We ran r2SCAN+rVV10 on r2SCAN geometries on an extra Zn atom in hydrogenated amorphous carbon (a-C:H) with 36% H (charge 0, mean over cells) (remark: not checked against measurements; the glass is a bond-switching model; a lower path may be missing) and found that its Em for migration 10 Å away from the lowest-energy site is 2.10 eV. When gaseous Ru(cod)(CO)2⁺ (doublet, cation of: dicarbonyl(1,5-cyclooctadiene)ruthenium) is calculated with ωB97X-D3(BJ), the Hirshfeld atomic charge of Ru is 0.38 e, the Hirshfeld charge on the 1,5-cyclooctadiene ligand is 0.47 e, the Hirshfeld charge per carbonyl ligand is 0.08 e, the Ru Hirshfeld spin population is 0.96, the Hirshfeld spin population on the 1,5-cyclooctadiene ligand is 0.03 and the Hirshfeld spin density on each carbonyl ligand is 0.00. We ran r2SCAN+rVV10 on Mg-doped, O-deficient tetragonal ZrO2 (P42/nmc) with Mg on 3.12% of cation sites and compensating vacancies on 1.56% of O sites (coherent with the (001) plane of the polar phase at -3% biaxial strain, in its own most stable orientation, one SQS supercell (Zr31MgO63)) and found that its volumetric mass density is 6.122 g/cc and its effective phonon frequency of the polar modes is 243 cm-1. When an isolated slab with 6 metal-atom layers built from bulk P21/c ZrO2 in the (010) orientation (each surface carrying 3 added H2O per 27 Å²) is calculated with r2SCAN+rVV10 (remark: not checked against measurements), the mean cation–anion bond length in cation layer 1 (numbered from the surface, average of the two faces) is 2.139 Å, the mean cation–anion bond length in cation layer 2 (numbered from the surface, average of the two faces) is 2.145 Å and the mean cation–anion bond length in cation layer 3 (numbered from the surface, average of the two faces) is 2.144 Å. When a pseudomorphic Fe film on Mo(110) (1 ML) is calculated with r2SCAN+rVV10, the Φ is 4.36 eV, the shortest interfacial bond length to substrate Mo is 2.53 Å, the Bader charge per atom in the first layer is -0.05 e, the absolute value of the Hirshfeld-projected spin moment per atom, top layer is 2.95 Bohr magnetons and the top-layer d-band centroid relative to the Fermi energy is -1.21 eV. When a single Mo adatom on two layers of pseudomorphic Ta on W(110) is calculated with RPBE (remark: the same calculation in r2SCAN+rVV10 missed its lab check on metal adatoms; the added element's arrangement is assumed), the atomic adsorption energy with respect to the isolated atom (negative means binding) is -4.297 eV. We ran LAK on r2SCAN geometries on an O atom (bonded to 1 In and 3 Zn at 1.97 to 2.22 Å) in amorphous In-Zn-O with In:Zn = 1:3 (defect-free, melt-quenched sample 4) (remark: such values missed their lab check; a learned potential made the glass) and found that its nuclear quadrupole coupling constant C_Q of ¹⁷O is -2.31 MHz. We ran LAK ΔSCF on r2SCAN geometries on an O atom (bonded to 1 Al at 1.87 Å and 2 Hf at 2.02 to 2.21 Å; 1.7 Å into the monoclinic HfO2(001) from the electrode's outer plane) in a stack of Ti3AlC(001)/m-HfO2(001)/Ti3AlC(001) stack (remark: atoms' shifts narrowly missed their lab check; one small model of the interface; the stack's own moments are left out; the oxide's binding energies are probably too high) and found that its O 1s binding energy relative to the Fermi level, calibrated to one measured line is 530.95 eV. When an In atom (bonded to 6 O; 3.60 Å from the defect) at interstitial H (charge -1; as H on metal; nearest metals Zn at 1.7 Å, Zn at 1.7 Å, In at 3.0 Å, In at 3.2 Å and Ga at 3.3 Å) in non-crystalline In–Ga–Zn oxide with [In]:[Ga]:[Zn] = 3:1:2 is calculated with r²SCAN (remark: such values missed their lab check, which had only other elements; a learned potential made the glass; the structure isn't a minimum in HSE06; usually not the lowest form at this charge; includes a lasting rearrangement of the glass), the ¹¹⁵In NQCC (C_Q) is -110 MHz and the EFG asymmetry parameter η is 0.50. When substitutional Na on the Ti site in amorphous Ti42Si8N50 (averaged over sites) is calculated with PBEsol on r2SCAN geometries (remark: not checked against measurements; a learned potential made the glass; other atoms move most in some hops; some hops don't start from their lowest state; only 2 sites gave a value; sites were chosen for an easy hop of the host's atom), the relative activation energy for vacancy hopping vs Ti (barrier difference less binding) is -0.29 eV. When the point defect Tc_i in diamond cubic elemental silicon (space group Fd-3m, No. 227) (charge 0, spin 1/2, about D2d symmetry, nucleus: Si with 4 Si at 2.36 Å, 5.93 Å from the atom with the most spin, mean of 8 alike) is calculated with r2SCAN on HSE06 geometries (remark: sensitive to the k-mesh), the N↑ − N↓ in the atom's Voronoi cell is 0.007 electrons. We ran rev-vdW-DF2 on subsurface S_i in Al(111) (2.0 S/nm², most stable site at depth ≤ 2.15 Å) (remark: a host atom moved far off its site) and found that its wavenumber ν̃ of the lowest of three localised sulfur vibrations in a static lattice is 207 cm-1, its S vib. freq. (fixed host, 2nd highest of 3 modes) is 216 cm-1 and its frequency ν of the stiffest of the three localized S modes with the host held fixed is 302 cm-1. When the aqueous-phase ligand exchange [Zn(H2O)6]²⁺ + C3H5O3⁻ → [Zn(C3H5O3)(H2O)5]⁺ + H2O (ligand, in any protonation state: L-lactate) is calculated with PBE0-D3(BJ)/SMD//B3LYP-D4 with no outer waters (remark: the same calculation in ωB97M-V/SMD missed its lab check; the method's mean absolute error on like measurements is 8.8 log units), the log K for binding at 25 °C is 5.4. We ran scalar-relativistic r2SCAN on an isolated neutral Cl–I atom pair (spin treatment: unrestricted, state: lowest found) and found that its net number of unpaired spins at a separation of 0.7 Å is 4, its net number of unpaired spins at a separation of 0.8 Å is 4, its net number of unpaired spins at a separation of 0.9 Å is 2, its net number of unpaired spins at a separation of 1 Å is 0.00, its net number of unpaired spins at a separation of 1.1 Å is 0.00 and its net number of unpaired spins at a separation of 1.2 Å is 0.00. When La_Hf in the Pt(111)/a-HfO2/Pt(111) stack (2.6 Å from the outermost electrode plane at interface 1, site bonded to 6 O, 9.9×10¹³ cm⁻²) is calculated with GGA-PBEsol (remark: one site in one model; includes another atom's leaving its site), the number of electrons transferred from the defect to the electrode (Bader) is -0.52 and the net Bader charge of the La atom is 2.02 e. We ran r²SCAN on a Ga atom (bonded to 4 O; 2.96 Å from the defect) at interstitial H (charge -1; as H on metal; nearest metals In at 1.9 Å, In at 2.0 Å, Ga at 2.8 Å, Ga at 3.0 Å and In at 3.5 Å) in non-crystalline In–Ga–Zn oxide with [In]:[Ga]:[Zn] = 3:2:1 (remark: not checked against measurements; a learned potential made the glass; the structure isn't a minimum in HSE06; usually not the lowest form at this charge; without the cell's charged background, about 0.2 eV higher per unit of positive charge; with the core hole its sign may differ) and found that its ΔEB(Ga 1s, initial state) with respect to the pristine-film Ga average is 0.07 eV and its defect-induced initial-state shift in the Ga 1s binding energy of the same atom is -0.02 eV. We ran r²SCAN on C on Sc's site in cubic Sc2O3 (space group Ia-3) (on the 24d site with 6 O neighbours at a mean 2.12 Å) and found that its QTAIM charge of the C atom with the defect in the +1 charge state is 2.33 e and its QTAIM charge of the C atom with the defect in the -1 charge state is 1.20 e. We ran transition-state theory on PBE0-D3(BJ) on the gas-phase reaction Sn(NEt2)4 + NH3 → Sn(NH2)(NEt2)3 + HNEt2 (remark: not checked against measurements; the barrier from the reactants' complex may be much higher) and found that its log10 of the reaction frequency per molecule (s⁻¹) in 100 Pa of co-reactant at 200 °C is -2.0, its log10 of the reaction frequency per molecule (s⁻¹) in 100 Pa of co-reactant at 300 °C is -1.3 and its log10 of the reaction frequency per molecule (s⁻¹) in 100 Pa of co-reactant at 400 °C is -0.8. When a recoiling N atom in Si3N4 (β-Si3N4 structure, on a threefold axis, bonded to 3 Si, 182-atom cell at 0 K, kicked along [-0.01 0.26 -0.26 -1], 64° from pointing at a bonded neighbour, on a line that passes 1.5 Å from the N atom 2.4 Å ahead, one trajectory after a recoil of 17.2 eV) is calculated with r2SCAN molecular dynamics, the primary knock-on atom (PKA) kinetic energy Ek at a simulation time of 2.97 fs is 15.24 eV, the primary knock-on atom (PKA) kinetic energy Ek at a simulation time of 3.74 fs is 14.41 eV, the primary knock-on atom (PKA) kinetic energy Ek at a simulation time of 5.36 fs is 12.65 eV, the primary knock-on atom (PKA) kinetic energy Ek at a simulation time of 8.02 fs is 9.85 eV, the primary knock-on atom (PKA) kinetic energy Ek at a simulation time of 12.28 fs is 5.55 eV and the primary knock-on atom (PKA) kinetic energy Ek at a simulation time of 18.43 fs is 2.05 eV. We ran r2SCAN+rVV10//rev-vdW-DF2 on the surface reaction CH2CHCCH* → CHCHCCH* + H* on the Si-terminated IrSi(011) surface (axes b < a < c) (remark: the same calculation in rev-vdW-DF2 missed its lab check) and found that its transition-state energy relative to the adsorbed reactant is 0.71 eV and its Ea,app (from the gas-phase reactant) is -2.52 eV. When Ge/Ti co-doped tetragonal Hf0.5Zr0.5O2 (P42/nmc) with 6.25% Ge and 6.25% Ti on the cation sites (fully relaxed, single Hf14Zr14Ge2Ti2O64 SQS) is calculated with HSE (remark: not checked against measurements; the tetragonal cell is distorted, and is tetragonal only on average), the calculated band gap (counting any defect levels) is 4.86 eV. When polar Pca2₁ HfO2 with cation-site fractions of 12.5% In and 12.5% Nb (mechanically free, single Hf24In4Nb4O64 SQS, monodomain, long axis as 1, polarization as 3, sign of P taken from the fluorite reference) is calculated with DFT-LDA (remark: not checked against measurements), the e33 is -1.62 C m⁻², the e31 is -1.88 C m⁻², the e32 is -1.47 C m⁻², the e15 is -0.26 C m⁻² and the e24 is 0.73 C m⁻². When one nickel atom on free-standing monolayer 1H-MoS2 with one molybdenum vacancy is calculated with HSE06+rVV10 on r2SCAN+rVV10 geometries (remark: the same calculation in r2SCAN+rVV10 missed its lab check), the E_bind at the most favourable binding site, free-atom reference, positive when bound is 7.20 eV, the energy of the transition state for crossing the sheet, with the free atom as zero is -7.10 eV, the lowest-energy-site energy with respect to an adatom on the pristine monolayer is -4.89 eV and the energy of the penetration transition state referenced to the adatom on the pristine sheet is -4.79 eV. When a Si dangling bond (backed by two Ge and one Si) near the interface of HfO2/SiO2 on Si0.75Ge0.25(001) strained to Si (0.6 Å into the Si0.75Ge0.25 from interface 4, the lower (001) face of Si0.75Ge0.25 against SiO2, total charge 0, reaction: Si-H + NH3 → Si-NH2 + H2) is calculated with HSE06 + transition-state theory with a kT/h prefactor (remark: one path at one site in one model; the bonds that change differ from those named; an end point may not be fully relaxed; more than one step, with one saddle converged; not checked against measurements), the log10(k_forward [s⁻¹]), ZPE included, at 125 °C is -1.3 and the log10(k_forward [s⁻¹]), ZPE included, at 400 °C is 4.8.